We ran r2SCAN+rVV10 on a Si atom (bonded to 3 H and N) of intact adsorbed SiH3(NMe2) on amorphous HfO2 with 6.7 OH per nm² (coverage 0.84 per nm²) (remark: one small patch, and a learned potential made the glass) and found that its shortest bond length Si-H is 1.48 Å, its longest bond length Si-H is 1.49 Å, its bond length Si-N is 1.79 Å and its height above the adsorbate-free surface's top heavy atom is -0.3 Å.
We ran r2SCAN on a Si dangling bond (backed by two Si and one Ge, a model of the Pb1 centre) with added S near the interface of SiO2/Si0.75Ge0.25(001) strained to Si (in the Si0.75Ge0.25, 1.0 Å away from interface 1) (remark: one site in one model; the site was built around H, so may be tight; a lower structure may be missing; the passivant also bonds to other atoms; its depth differs with its charge; not checked against measurements) and found that its binding energy (positive if bound) relative to a free S atom (charge -1 before and after) is 4.27 eV and its binding energy (positive if bound) relative to a free S atom (Fermi level at the CBM of Si0.75Ge0.25) is 4.27 eV.
When a Ru_i center in orthorhombic ZrSi2 (zirconium disilicide) [Cmcm] is calculated with PBEsol on r2SCAN geometries (remark: not checked against measurements), the solution energy (against bulk Ru) is -0.67 eV.
We ran RPBE on r2SCAN geometries on an Os_i center in tetragonal AlTiN2 [I41/amd] (ordered phase of the alloy) (remark: not checked against measurements) and found that its solution energy (against bulk Os) is 9.64 eV.
When an O atom (bonded to 2 In and 2 Zn; 3.55 Å from the defect) at an O vacancy holding two H (charge 0; as two H on metals; the missing O was bonded to 1 In, 1 Ga and 2 Zn; nearest metals Ga at 1.6 Å, Zn at 1.9 Å, In at 2.5 Å, Zn at 2.7 Å and Zn at 3.4 Å) in a-InGaZnO (In:Ga:Zn = 4:2:3) is calculated with r2SCAN (remark: not checked against measurements; a learned potential made the glass; with the core hole its sign may differ), the initial-state O 1s binding-energy shift (relative to its element's mean in the defect-free film) is 0.01 eV and the initial-state O 1s binding-energy shift (relative to the same atom without the defect) is -0.32 eV.
When a Zn atom (bonded to 5 O; to 4 O without the defect; 3.60 Å from the defect) at an O vacancy holding one H (charge -1; as H on metal; the missing O was bonded to 2 In and 2 Zn; nearest metals Zn at 1.7 Å, Zn at 2.0 Å, In at 2.1 Å, In at 2.1 Å and In at 3.1 Å) in a-InGaZnO (In:Ga:Zn = 1:1:2) is calculated with LAK on r2SCAN geometries (remark: such values missed their lab check; a learned potential made the glass; it may ionize in a larger cell; metals trap two of the electrons, and in HSE06 such forms are almost never as stable as charge +1), the quadrupole coupling C_Q of ⁶⁷Zn is -16.1 MHz.
When a Si dangling bond (backed by three C) with N in place of the Si near the interface of nitrided SiO2 on the polar faces of 4H-SiC (interface 1, nitrided SiO2 against the Si face ((0001)) of 4H-SiC, 0.7 Å into the 4H-SiC) is calculated with HISS (remark: one site in one model; shallow levels aren't counted), the stable charge with the Fermi level at the VBM of 4H-SiC is 1 e and the stable charge with the Fermi level at the CBM of 4H-SiC is -1 e.
When vacant O site near the boundary between non-crystalline Al2O3 and non-crystalline InGaZn4O7 (depth in a-Al2O3 = 0.4 Å, relative to interface 2) is calculated with HISS (remark: one site in one model; one charge is only metastable; the defect moves or rebonds away from this site; a lower state of another sort isn't counted; an unsure charge correction; a lower structure may be missing; the same calculation in HSE06 missed its lab check), the transition level above valence band of amorphous InGaZn4O7 (+2/+1) is 5.32 eV and the transition level above valence band of amorphous InGaZn4O7 (+2/0) is 4.16 eV.